Task: estimate the DFT (r2SCAN) result for Cr₅Ge₃ [#140].
Answer: dω/dP of the highest-frequency Γ-point mode 5.36 cm⁻¹ per GPa, mode Grüneisen parameter γi for the highest zone-centre optical mode 1.59, pressure-induced shift rate of the highest-frequency Raman peak 4.70 cm⁻¹ per GPa, smallest zone-centre mode Grüneisen parameter γi (ω > 50 cm⁻¹) 0.69, bulk modulus from hydrostatic compression 81 GPa and maximum phonon frequency ω_max at the Gamma point (no NAC) 273 cm⁻¹

Task: estimate the DFT (r2SCAN) result for Ir₂Pt₆BeSi₃ [#115].
Answer: dω/dP of the highest-frequency Γ-point mode 3.79 cm⁻¹ per GPa, mode Grüneisen parameter γi for the highest zone-centre optical mode 2.01, pressure-induced shift rate of the highest-frequency Raman peak 3.79 cm⁻¹ per GPa, smallest zone-centre mode Grüneisen parameter γi (ω > 50 cm⁻¹) 1.28, bulk modulus from hydrostatic compression 240 GPa and maximum phonon frequency ω_max at the Gamma point (no NAC) 453 cm⁻¹